First-principles data

the Al$_3$InN$_6$Sc$_2$ (10-10) surface [P31m] (14.8-Å-thick slab) was studied in LDA (remark: doubtful: it includes the strain energy of another functional's geometry), where its surface energy γ equals 1.60 J/m2.